Calculated properties

Formula, Symmetry, Case, Method, Remark, Result
zinc-blende BN, -, "antisite N on the B sublattice (N(B)), net spin 0 μB at charge 0 and 1 μB at charge -1", HISS + one-dimensional multiphonon theory with HSE06 coupling, "a lower electronic state was found; such values missed their lab check badly, and real capture can be far faster", direct multiphonon capture cross-section at 300 K (electron capture at charge 0) 2e-18 cm²
protonolysis reaction WBr3I2(g) + HI(g) → WBr2I3(g) + HBr(g), -, -, PBE0-D3(BJ)//ωB97X-D3(BJ), the same calculation in ωB97M-V missed its lab check on transition metals' reaction enthalpies; strong spin-orbit coupling is left out, reaction enthalpy at 298 K 4.2 kJ/mol
zinc-blende InP, F-43m, "Li on In's site, charge -2, Td symmetry, local vibrational mode: the highest of 3, 3-fold degenerate", RPBE at r2SCAN's lattice, -, "harmonic wavenumber (64-site cell, one k-point) 438 cm-1"
individual Ti adatom on Ta(110) at +1.5% (tensile) in-plane biaxial strain, -, -, RPBE, the same calculation in r2SCAN+rVV10 missed its lab check on metal adatoms; functionals disagree on its spin, adsorption energy from the free atom (negative if bound) -4.444 eV